First-principles data

formula  symmetry  system  functional  remark  result
monoclinic HfO2  P21/c  N on O's site next to a vacancy of O, on the O site with 3 Hf neighbours at a mean 2.08 Å and the O site with 3 Hf neighbours at a mean 2.08 Å, net spin 0 μB at charge +3 and 1 μB at charge +2, in a metastable form at charge +2  hybrid DFT (HSE06)  one charge is never the lowest (negative U); such values missed their lab check  energy released on relaxing charge state +3 from the equilibrium geometry of charge state +2 to its own 1.23 eV; Huang-Rhys parameter for charge state +3, from the relaxed geometry of charge state +2 42; energy of the effective phonon mode at charge +3, 1D configuration coordinate for the +3/+2 transition 25 meV; energy released on relaxing charge state +2 from the equilibrium geometry of charge state +3 to its own 1.19 eV; Huang-Rhys parameter for charge state +2, from the relaxed geometry of charge state +3 40; energy of the effective phonon mode at charge +2, 1D configuration coordinate for the +3/+2 transition 25 meV
diamond cubic Si  Fd$\bar{3}$m  silicon-gold pair (Si$_{i}$–Au$_{Si}$), spin-polarized, total moment 0 μB at charge state +1 and 1 μB at charge state 0  HISS  it has rearranged away from the named sites; one charge is never the lowest (negative U); such values missed their lab check  energy released on relaxing charge state +1 from the equilibrium geometry of charge state 0 to its own 0.16 eV
corundum (Al$_2$O$_3$)  -  vanadium dopant on an aluminum site, spin-polarized, total moment 1 μB at charge state +1 and 2 μB at charge state 0  DFT (r2SCAN)  such values missed their lab check  energy released on relaxing charge state +1 from the equilibrium geometry of charge state 0 to its own 1.10 eV; Huang-Rhys parameter for charge state +1, from the relaxed geometry of charge state 0 13; energy of the effective phonon mode at charge +1, 1D configuration coordinate for the +1/0 transition 75 meV; energy released on relaxing charge state 0 from the equilibrium geometry of charge state +1 to its own 1.19 eV; Huang-Rhys parameter for charge state 0, from the relaxed geometry of charge state +1 14; energy of the effective phonon mode at charge 0, 1D configuration coordinate for the +1/0 transition 76 meV
low quartz (O$_2$Si)  -  germanium-carbon pair (GeSi–CSi), spin-polarized, total moment 1 μB at charge state -1 and 0 μB at charge state -2  DFT (r2SCAN)  one charge is never the lowest (negative U); the same atoms are lower as another defect; such values missed their lab check  energy released on relaxing charge state -1 from the equilibrium geometry of charge state -2 to its own 1.72 eV; Huang-Rhys parameter for charge state -1, from the relaxed geometry of charge state -2 54; energy of the effective phonon mode at charge -1, 1D configuration coordinate for the -1/-2 transition 27 meV; energy released on relaxing charge state -2 from the equilibrium geometry of charge state -1 to its own 1.80 eV; Huang-Rhys parameter for charge state -2, from the relaxed geometry of charge state -1 59; energy of the effective phonon mode at charge -2, 1D configuration coordinate for the -1/-2 transition 26 meV
4H-SiC  P63mc  C on Si's site next to F on C's site, on the hexagonal site of Si and the quasi-cubic site of C, net spin 0 μB at charge +3 and 1 μB at charge +2, in a metastable form at charge +3  DFT (r2SCAN)  such values missed their lab check  energy released on relaxing charge state +3 from the equilibrium geometry of charge state +2 to its own 0.34 eV; Huang-Rhys parameter for charge state +3, from the relaxed geometry of charge state +2 4.0; energy of the effective phonon mode at charge +3, 1D configuration coordinate for the +3/+2 transition 76 meV; energy released on relaxing charge state +2 from the equilibrium geometry of charge state +3 to its own 0.32 eV; Huang-Rhys parameter for charge state +2, from the relaxed geometry of charge state +3 3.9; energy of the effective phonon mode at charge +2, 1D configuration coordinate for the +3/+2 transition 73 meV
cubic AsGa  -  iron dopant on a gallium site (FeGa), spin-polarized, total moment 5 μB at charge state 0 and 4 μB at charge state -1  DD-r²SCAN  such values missed their lab check  energy released on relaxing charge state 0 from the equilibrium geometry of charge state -1 to its own 0.07 eV; Huang-Rhys parameter for charge state 0, from the relaxed geometry of charge state -1 3.3; energy of the effective phonon mode at charge 0, 1D configuration coordinate for the 0/-1 transition 20 meV; energy released on relaxing charge state -1 from the equilibrium geometry of charge state 0 to its own 0.08 eV; Huang-Rhys parameter for charge state -1, from the relaxed geometry of charge state 0 3.3; energy of the effective phonon mode at charge -1, 1D configuration coordinate for the 0/-1 transition 21 meV
HfO$_4$Zr  Pc  germanium dopant on a hafnium site (GeHf), spin-polarized, total moment 0 μB at charge state 0 and 1 μB at charge state -1  HISS  one charge is never the lowest (negative U); from an extrapolated curve; such values missed their lab check  energy released on relaxing charge state -1 from the equilibrium geometry of charge state 0 to its own 2.18 eV
β-Ga$_2$O$_3$  C2/m  vacancy-titanium pair (VO–TiGa), with the Ga site 6-coordinated by O (⟨d⟩ = 2.00 Å) and the O site 4-coordinated by Ga (⟨d⟩ = 2.01 Å), net spin moment 1 μ_B at q = +2, 0 μ_B at q = +1, q = +1 metastable  HISS  one charge is never the lowest (negative U); it has rearranged away from the named sites; the pair isn't bound at some charges; from an extrapolated curve; such values missed their lab check  energy released on relaxing charge state +1 from the equilibrium geometry of charge state +2 to its own 3.38 eV
β-Si3N4  P63/m  interstitial O next to interstitial O, net spin 0 μB at charge -2 and 1 μB at charge -3, in a metastable form at charge -2  hybrid DFT (HSE06)  a lower electronic state was found; one charge is never the lowest (negative U); the pair isn't bound at some charges; from an extrapolated curve; such values missed their lab check  energy released on relaxing charge state -3 from the equilibrium geometry of charge state -2 to its own 3.99 eV; Huang-Rhys parameter for charge state -3, from the relaxed geometry of charge state -2 96
GaInO$_4$Zn  P2/m  fluorine-silicon pair (F$_{i}$–Si$_{Ga}$), ordered cation arrangement, net magnetization 2 μB (q = +2), 1 μB (q = +1)  HISS  the same atoms are lower as another defect; the pair isn't bound at some charges; such values missed their lab check  energy released on relaxing charge state +2 from the equilibrium geometry of charge state +1 to its own 1.25 eV; Huang-Rhys parameter for charge state +2, from the relaxed geometry of charge state +1 42; energy of the effective phonon mode at charge +2, 1D configuration coordinate for the +2/+1 transition 26 meV; energy released on relaxing charge state +1 from the equilibrium geometry of charge state +2 to its own 1.46 eV; Huang-Rhys parameter for charge state +1, from the relaxed geometry of charge state +2 43; energy of the effective phonon mode at charge +1, 1D configuration coordinate for the +2/+1 transition 31 meV
anatase TiO2  I41/amd  vacancy of Ti, net spin 2 μB at charge 0 and 1 μB at charge -1, in a metastable form at charge 0  DFT (r2SCAN)  one charge is never the lowest (negative U); such values missed their lab check  energy released on relaxing charge state -1 from the equilibrium geometry of charge state 0 to its own 1.77 eV